Task: estimate the vdW-DF-cx result for α-copper(II) orthovanadate (P-1, No. 2).
Answer: maximum local spin moment 0.486 μB

Task: estimate the PBEsol result for InGa$_4$As$_5$ (I-4m2, No. 119).
Answer: G$_{VRH}$ 38.48 GPa, E$_{Hill}$ 96.62 GPa, C11 124.1 GPa, C12 24.52 GPa, C13 48.24 GPa and C33 102.6 GPa

Task: estimate the LDA result for a HgGa$_2$Se$_2$(010) slab (C2/m, No. 12) (7.5 Å thick film).
Answer: E$_{vac}$ − E$_{VBM}$ 4.80 eV

Q: What does HSE12s give for a NbMo$_2$Al$_8$(100) slab (C2/m, No. 12) (4.5 Å thick film) (remark: doubtful: it includes the strain energy of another functional's geometry)?
A: The surface energy σ is 2.22 J/m².

Q: What does rVV10 give for Sn$_\text{Al}$ in V$_2$Ir$_3$Al (P4/mmm, No. 123) (1 of 4 replaced) (remark: doubtful: it includes the strain energy of another functional's geometry)?
A: The energy of substitution is 2.51 eV.

Task: estimate the r2SCAN result for a Zr$_4$CSb$_2$As(11-20) slab (P-3m1, No. 164) (9.0 Å thick film).
Answer: workfunction 4.05 eV

Task: estimate the r2SCAN-L result for Pd$_3$Ga (P6$_3$/mmc, No. 194).
Answer: near-Fermi-level density of states (DOS, window half-width ≈ 0.4 eV) 0.809 states/eV per atom

Q: What does TASK give for ThZrN$_2$I$_2$ (P4mm, No. 99)?
A: The hole effective mass (harmonic mean over directions) is 0.580 m₀.

Q: What does HSE06 give for a Hf$_2$N$_2$O(010) slab (P2$_1$/m, No. 11) (3.4 Å thick film)?
A: The calculated E$_g$ is 3.30 eV.

Q: What does PBEsol give for a Pt$_7$Ag$_5$(001) slab (C2/m, No. 12) (6.9 Å thick film)?
A: The surface energy σ is 1.53 J/m².

Task: estimate the PBEsol result for a neutral Ru-on-Ba antisite (9-fold site) in Ba3LaRu2O9 (P63/mmc) (30-atom cell) (remark: doubtful: the moment doesn't fit the electron count, so bands are partly filled on this k-mesh).
Answer: near-Fermi-level density of states (DOS, window half-width ≈ 0.4 eV) 0.488 states/eV per atom, spin polarization near the Fermi level -16.38 %, total magnetization of the cell 3.794 μB and maximum local spin moment 0.797 μB

Q: What does HISS give for the (100) surface of ScAlGe (P4/nmm) (15.4 Å film)?
A: The workfunction is 4.02 eV.

Task: estimate the HSE06 result for La$_\text{i}$ (q = 0) in LaRuIrP$_2$ (P4/nmm, No. 129) (vs. pure elements, 30 atoms/cell) (remark: doubtful: it includes the strain energy of another functional's geometry).
Answer: energy of formation 6.27 eV

Q: What does r2SCAN+D4 give for Mg2Cu3Ga (P63/mmc)?
A: The calculated E$_g$ is 0.00 eV.

Task: estimate the HSE06 result for a PdAuSn(110) slab (I4mm, No. 107) (12.5 Å thick film).
Answer: calculated E$_g$ 0.00 eV

Q: What does PET-MAD-S 1.6 (machine-learned potential) give for Mg$_6$SeS$_2$Te$_3$ (P31m, No. 157)?
A: The volume per atom is 28.4 Å³ per atom.

Task: estimate the r2SCAN-L result for Pb$_\text{Si}$ in Hf$_3$Si$_2$ (P4/mbm, No. 127) (1 of 12 replaced).
Answer: near-Fermi-level density of states (DOS, window half-width ≈ 0.4 eV) 0.647 states/eV per atom

Task: estimate the PBEsol result for a V$_2$MoMn(110) slab (Fm-3m, No. 225) (6.2 Å thick film).
Answer: workfunction 4.83 eV

Task: estimate the r2SCAN+rVV10 result for Fe$_\text{Pd}$ (site 3 of 4) in HfPd$_9$Zn$_2$ (P4/mmm, No. 123) (1 of 18 replaced).
Answer: near-Fermi-level density of states (DOS, window half-width ≈ 0.4 eV) 0.589 states/eV per atom, spin polarization near the Fermi level -11.05 %, total magnetization of the cell 4.951 μB and maximum local spin moment 3.539 μB

Task: estimate the LDA result for Cu$_\text{Cd}$ (site 2 of 3) in Cd$_2$HgS$_3$ (P1, No. 1) (1 of 12 replaced) (remark: doubtful: it includes the strain energy of another functional's geometry).
Answer: energy of substitution 1.18 eV

Q: What does r2SCAN+rVV10 give for a vanadium substitutional on Ti in TiAl$_2$ (P6$_3$/mmc, No. 194) (1 of 12 replaced)?
A: The near-Fermi-level density of states (DOS, window half-width ≈ 0.4 eV) is 0.427 states/eV per atom.

Q: What does r2SCAN give for AlB2-type HfB2 (P6/mmm)?
A: The a-axis length is 3.133 Å and the c is 3.479 Å.
In the lab, HfB2 (P6/mmm) shows a = 3.142, c = 3.476 Å (hexagonal).

Task: estimate the HSE12s result for Bi$_\text{Sb}$ in La$_3$Co$_3$Sb (P6$_3$/m, No. 176) (1 of 4 replaced) (remark: doubtful: the cell isn't fully relaxed).
Answer: near-Fermi-level density of states (DOS, window half-width ≈ 0.4 eV) 0.655 states/eV per atom, spin polarization near the Fermi level 8.28 %, total magnetization of the cell 18.18 μB and maximum local spin moment 2.422 μB

Task: estimate the PBEsol result for the (001) surface of Ti5Ni6Al (Immm) (17.9 Å film).
Answer: calculated E$_g$ 0.00 eV